We ran LDA on intermetallic MgHfZn2 (space group Fm-3m) (lattice parameters set to MgTiZn2 values) and found that its DOS near EF (about ±0.2 eV) is 0.247 states/eV per atom and its mean magnitude of the group velocity on the Fermi surface is 6.469 10⁵ m/s.
When Nb5Ni (space group Cmmm) (at 5 GPa) is calculated with vdW-DF3-opt1, the DOS near EF (about ±0.2 eV) is 0.962 states/eV per atom.
We ran LDA on intermetallic Ag3AuInSn (space group P3m1) (lattice parameters set to Pd3AuInSn values) and found that its DOS near EF (about ±0.2 eV) is 0.314 states/eV per atom.
When Ga3PSb2 (space group P3m1) is calculated with PBEsol, the DOS near EF (about ±0.2 eV) is 0.050 states/eV per atom.
We ran r²SCAN-L on Au3Si (gold silicide) (space group Pmmm) and found that its DOS near EF (about ±0.2 eV) is 0.296 states/eV per atom and its mean magnitude of the group velocity on the Fermi surface is 9.778 10⁵ m/s.
When intermetallic MoRu2 (space group Cmcm) is calculated with r²SCAN+rVV10, the DOS near EF (about ±0.2 eV) is 0.942 states/eV per atom.
When intermetallic Cu2PtNiAl2 (space group P4mm) is calculated with HSE06, the DOS near EF (about ±0.2 eV) is 0.310 states/eV per atom.
When Hf2Zr2CN3 (space group Pmmm) is calculated with AM05, the DOS near EF (about ±0.2 eV) is 0.297 states/eV per atom.